Computed values

When the CrCo3 (111) surface (Pm-3m) (film thickness 4.0 Å) is calculated with PBEsol (remark: doubtful), the mean distance to the nearest neighbour is 2.320 Å, the distance between the film's outermost nuclei is 1.913 Å and the shortest distance between two atoms is 2.320 Å.
When the point defect N_i^× in Au5SiSb (P4/mmm) (28 atoms per supercell, pure elements as reference) is calculated with r2SCAN (remark: doubtful: it includes the strain energy of another functional's geometry), the formation energy is 2.43 eV.